First-principles data

SrCdAsI (space group R-3m), (0001)-plane biaxial strain: -1% by r2SCAN+D3(BJ) (remark: without LO-TO splitting) → maximum zone-center phonon frequency (no LO-TO splitting) 187 cm^-1